Crystal; Space group; Case; measured; Functional; Remark; Result
KMgF3 fluoroperovskite; -; -; a = 3.973 Å (perovskite, pseudocubic one-formula cell), density 3.151 g/cm³ (perovskite, single crystal, 298 K, bulk density); DFT (PBE); -; "lattice constant a 4.046 Å; density 3.018 g/cm³; mean distance to the nearest neighbour 2.191 Å; mean distance from Mg to its 6 nearest neighbours 2.023 Å"
Ba4ZnCd3O4Se4; Pm; -; -; MACE-MPA-0 (machine-learned potential); -; formation energy -1.61 eV/atom
In5P3Sb2 (100); I-4m2; 4.3 Å thick layer; -; r2SCAN meta-GGA; -; electron affinity 3.65 eV
AgLiS; Cmcm; -; -; HSE06@PBE; -; calculated band gap 2.34 eV
RhIrO4; Cmmm; neutral oxygen monovacancy (V_O) (next to 2 Ir and 1 Rh), supercell of 24 atoms; -; DFT-LDA; -; density of states within about 0.4 eV of the Fermi level 0.459 states/eV per atom
MoSeS; P-3m1; two-dimensional crystal, N = 2 layers; -; PBE+D3(BJ); -; calculated smallest direct gap 1.619 eV
pyrite-type ZnSe2; -; substitutional bromine on the selenium site (Br_Se), substituted fraction x = 1/16; -; PBE+D3(BJ); -; "calculated widest gap near the Fermi level 0.384 eV; calculated gap between filled and empty levels 0.101 eV"
Sc4SeS5; -; neutral sulfur monovacancy (V_S) (site 3 of 5) in a sheet, 30-atom simulation cell, with respect to the elemental phases; -; DFT-LDA; doubtful: it includes the strain energy of another functional's geometry; formation energy 2.67 eV
Sn2SeS3; P-3m1; two-dimensional crystal, N = 2 layers; -; r2SCAN+rVV10; -; electron affinity 5.29 eV
WMoSe4; P-6m2; Sb substituting for Se (next to 3 W), 1 in 16; -; PBE+D3(BJ); -; "lattice constant a 3.281 Å; lattice constant c 12.80 Å; mean distance from the doped site to its 3 nearest neighbours 2.760 Å; change in volume per atom 0.652 %"
Cu3Ag; P4/mmm; under -2% of biaxial strain in the (001) plane; -; DFT (PBEsol); -; density of states within about 0.4 eV of the Fermi level 0.286 states/eV per atom
Si3As4; P-43m; substitutional tin on the arsenic site (Sn_As), substituted fraction x = 1/16; -; SCAN; doubtful: it includes the strain energy of another functional's geometry; substitution energy 1.18 eV